DFT results

formula & system & method & remark & result \\
\hline
uncovered (0001) face of ruthenium & C atom (in C9H9O3Ru; bonded to 2 H and C, and to Ru of the surface) of the adsorbed product of the step Ru(dmbd)(CO)3 → C9H9O3Ru* + H* (Ru(dmbd)(CO)3 dissociates at a C-H bond of one of the diene's methyls; dmbd = 2,3-dimethylbutadiene), adsorption density 0.99 nm⁻² & r2SCAN+rVV10 & the product may have lower forms & interatomic distance between bonded C and H atoms 1.09 Å; d(C–C) 1.45 Å; carbon–ruthenium bond distance to the surface 2.18 Å; height above the topmost non-hydrogen atom of the adsorbate-free surface 2.2 Å \\
tricarbonyl(2,3-dimethylbutadiene)ruthenium adsorbed on amorphous SiO2 with 2.1 OSiMe3 and 2.1 OH per nm² & associative (non-dissociative) adsorption at 0.69 nm⁻² & ωB97M-V//r2SCAN+rVV10 & not checked against measurements; one small patch, and a learned potential made the glass; the surface is metastable, as it has a lower form & binding energy to the surface (negative if bound) -0.83 eV \\